We ran GGA-PBE on tin on the titanium site (Sn_Ti) in rhombohedral BaTiO3 (1 in 7) and found that its substitution energy is 4.75 eV.

We ran MACE-MPA-0 (machine-learned potential) on Y4BiSb3 (Pm-3m) and found that its transverse speed of sound in a polycrystal is 2.324 km/s and its elastic Debye temperature is 245.7 K.

We ran GGA-PBEsol on zirconium on the tantalum site (Zr_Ta) in TaNbO5 (Pm, no. 6) (1 in 4) and found that its lattice constant a is 3.862 Å, its lattice constant b is 3.868 Å, its lattice constant c is 6.867 Å, its mean distance from the doped site to its 6 nearest neighbours is 2.078 Å and its change in volume per atom is 1.416 %.

We ran PET-MAD-S 1.6 (machine-learned potential) on the TiP (11-20) surface (P63/mmc, no. 194) (5.2 Å film) and found that its surface energy is 1.85 J/m2.

When CuPt-ordered InGaSb2 (R3m, no. 160) is calculated with MACE-MPA-0+D3(BJ) (machine-learned potential), the volume is 31.7 Å³/atom.

When cadmium on the bismuth site (Cd_Bi) in BiRuO3 (R3c, no. 161) (1 in 6) is calculated with GGA-PBEsol, the substitution energy is 0.12 eV.

We ran GGA-PBE on the (110) surface of SnPtSe4 (Imma) (10.9 Å film) and found that its electron affinity is 5.12 eV.

When the TaNbAsP (010) surface (Imm2, no. 44) (3.4 Å film) is calculated with DFT-LDA (remark: doubtful), the work function is 5.13 eV.

We ran r²SCAN on Zr2NbMoC4 (C2/m) and found that its density of states within about 0.2 eV of the Fermi level is 0.354 states/eV per atom.

We ran DFT-LDA on a neutral vacant selenium site (Va_Se) (7-fold site) in K2Se3 (Cc, no. 9) (30-atom cell, K-rich) and found that its defect formation energy is -0.59 eV.

When the HgZnO2 (11-20) surface (P3m1, no. 156) (5.0 Å film) is calculated with PET-OMat-S+D3(BJ) (machine-learned potential), the surface energy is 0.61 J/m2.

When a sheet of Ge4TeSe3 is calculated with vdW-DF-cx, the electron affinity is 3.51 eV.